Simulation summary

We ran r2SCAN+rVV10 on wurtzite GaN with Sr on 8.33% of the cation sites and Si on 8.33% of the cation sites (stress-free, one quasi-random Ga40Sr4Si4N48 cell) and found that its mean bond length at N sites is 1.929 Å.

When Ruddlesden-Popper Sr5Ti4O13 with 4 Pb for Sr in 2 formula units (lowest arrangement found, stress-free, space group P-1, the ideal Ruddlesden-Popper cell's axes a ≤ b, single domain at 0 K and fixed strain) is calculated with LDA (remark: the same calculation in r2SCAN+rVV10 missed its lab check), the average static dielectric constant is 154, the static relative permittivity along the a axis is 191, the total (electronic + ionic) dielectric constant along b is 108 and the static k value in the c direction is 164.

When a surface Al atom (bonded to H and 3 N; level with the adsorbate-free surface's top heavy atom) beside intact adsorbed SiHCl3 on bare AlN(10-10) surface (coverage = 1.08/nm2) is calculated with r2SCAN+rVV10 (remark: partly dissociated, with a bond stretched by over 18%; at best metastable, as a reacted form is lower), the d(Al–H) is 1.72 Å, the length of the shortest aluminum–nitrogen bond is 1.83 Å and the length of the longest aluminum–nitrogen bond is 1.95 Å.

When an O atom (bonded to 2 In and 2 Zn at 1.95 to 2.39 Å) in a-In-Zn-O (cation ratio In:Zn = 1:2) (quenched structure 6, no defects) is calculated with r2SCAN with semicore states (remark: such values missed their lab check; a learned potential made the glass), the ¹⁷O QCC (C_Q) is 2.64 MHz.

When one impact of a neutral 50 eV Ar atom on fluorinated monoclinic HfO₂ ((-111) face) with 18.3 F per nm², after substitution of 2 F for O at 4.6 per nm² (incident normal to the surface, aimed at a point 0.1 Å from the highest Hf atom, on a line 1.35 Å from F 1.2 Å above the top and 1.67 Å from F 1.0 Å above the top, slab at 0 K, at the time of maximum force acting on the projectile) is calculated with HSE06 on r2SCAN geometries (remark: not checked against measurements; one trajectory, not a mean), the system potential energy measured from that of the unperturbed target and the free projectile is 33.82 eV.

When the recoil ejection of TiCl from the surface of initially bare TiN(100), then modified (added Cl: 1.4 per nm²) (kick along the outward normal to the group TiCl as a whole, which has 5 Ti-N bonds to the surface and whose Ti lies 2.35 Å below the highest atom, 0.71 nm² cell at 0 K) is calculated with r2SCAN+rVV10 on r2SCAN geometries (remark: not checked against measurements), the unrelaxed binding energy of TiCl (cost of removal as a neutral unit, all atoms fixed) is 8.66 eV.

When BaO in the rock-salt structure with Ca occupying 1 of the 16 Ba sites in the cell (space group R3m, zero stress, pseudocubic axes with a ≤ b ≤ c) is calculated with PBEsol (remark: not checked against measurements; includes local shifts around the defects), the site-averaged Ba polar displacement δ_a is 0.048 Å, the avg. Ba polar shift ∥ b is 0.048 Å and the avg. Ba polar shift ∥ c is 0.048 Å.

We ran r2SCAN-D4/SMD//B3LYP-D4 on the aqueous cleavage of the Ge-Si bond of GeH2(OH)-SiH3 (a cluster model of SiGe) by OH⁻ with N(CH3)4⁺ (3 further explicit waters, etchant at 1 mol/L, its parts already together, associative path) (remark: this method missed its lab check) and found that its Gibbs energy change ΔG for forming the prereaction complex from the separated reactants at 25 °C is -0.8 kJ/mol, its activation free energy ΔG‡ from the isolated reactants to TS1 at 25 °C (H transfer with formation of the Ge-O bond) is 27.9 kJ/mol, its Gibbs energy change from the separated reactants to the first intermediate (adduct) at 25 °C is 26.8 kJ/mol, its relative free energy of TS2 at 25 °C (Ge-Si cleavage, separated reactants taken as zero) is 90.5 kJ/mol, its ΔG of the second intermediate vs. separated reactants (bond broken, new group bound to the center, 25 °C) is 66.5 kJ/mol and its free energy of the third activated complex (H transfer) relative to the sum of the individual reactant free energies at 25 °C is 68.2 kJ/mol.